S-site P in lautite (CuAsS) (space group Pnma) (1 in 8) was studied in LDA, where its density of electronic states g(E) within roughly 0.4 eV on either side of the Fermi level equals 0.162 states/eV per atom. Within PBE, the (11-20) surface of L11 PtCo (6.8 Å film) is found to have an average nearest-neighbor distance of 2.533 Å, a geometric slab thickness excluding atomic radii of 5.323 Å and a shortest interatomic distance of 2.423 Å. The (110) surface of thortveitite-type Cd2As2O7 (5.5 Å film) was studied in PBE (remark: doubtful: it includes the strain energy of another functional's geometry), where its surface energy per unit area equals 0.6 J m-2. Within r2SCAN, a neutral vacant Ba site in orthorhombic BaTiO3 (space group Amm2) (under -2.4% of biaxial strain in the (001) plane, 30-atom cell) (remark: doubtful) is found to have a theoretical max. energy gap near EF of 2.310 eV. Experiment gives undoped BaTiO3 (P4mm) a band gap of 3.1 eV (bulk). Within LDA, SnGe2O6 (space group C2/c) (remark: doubtful: it includes the strain energy of another functional's geometry) is found to have an E_f of -1.9 eV per atom. Within HSE06@PBE, the (100) surface of tetragonal SrCdSbF (space group P4/nmm) (6.6 Å film) is found to have an ionization potential of 3.4 eV. Within PBEsol, Nb substituting for Mo in TaMoS4 (space group P-6m2) (1 in 4) (remark: doubtful) is found to have a density of electronic states g(E) within roughly 0.4 eV on either side of the Fermi level of 0.450 states/eV per atom. Within PBE+D3(BJ), a neutral vacant Al site (site 1 of 3) in rhombohedral Al7Te10 (space group R32) (34-atom cell, Te-rich) (remark: doubtful: it includes the strain energy of another functional's geometry) is found to have a defect formation enthalpy ΔHf of 1.2 eV. A neutral Se-on-S antisite in trigonal W2SSe3 (space group P3m1) (24-atom cell, from the pure elements) was studied in PBE (remark: doubtful: it includes the strain energy of another functional's geometry), where its defect formation enthalpy ΔHf equals 0.5 eV. cubic BaSnO3 (space group Pm-3m) was studied in PBEsol, where its crystallographic density Dx equals 7.193 g/cc, its average nearest-neighbor distance equals 2.233 Å, its cell parameter a equals 4.125 Å and its mean separation ⟨d⟩ between tin and its 6 closest neighbors equals 2.062 Å. Measurements on BaSnO3 (Pm-3m) find a density of 7.24 g/cm³ (cubic, 298 K) and a = 4.108 Å (cubic perovskite). Within r2SCAN, Cd substituting for Al in InGa2AlO6 (space group R3) (1 in 4) is found to have a cell parameter a of 5.129 Å, a cell length c of 13.71 Å, an average of the 6 shortest interatomic distances from the doping site of 2.202 Å and a per-atom volume change ΔV/V0 of 2.812 %. Within LDA, a neutral Mo vacancy (site 4 of 4) in Mo4SSe7 (space group Cm) (24-atom cell) is found to have a theoretical energy gap between occupied and unoccupied states of 0.000 eV.